Simulation summary

We ran PET-OMat-S (machine-learned potential) on Nb5Ru (P4/mmm, #123) (ε_[100] = -0.8%, uniaxial) and found that its strain-induced change in total energy is 0.587 meV atom⁻¹ and its axial stress under uniaxial loading (tensile positive) is -1.356 GPa.
We ran HISS on CdGaAlSeS2Te (P1, #1) and found that its θD from the mean sound velocity is 255.0 K.
We ran MACE-MPA-0 (machine-learned potential) on Ti6PdSb (Pm-3, #200) and found that its B0 is 148 GPa.
When HfZr2TaN4 (P3m1, #156) is calculated with PET-OMat-S (machine-learned potential), the G_VRH is 146.0 GPa, the VRH Young's modulus is 369.5 GPa, the elastic constant C11 is 484.2 GPa, the elastic constant C12 is 150.3 GPa, the elastic constant C13 is 148.5 GPa and the elastic constant C33 is 497.7 GPa.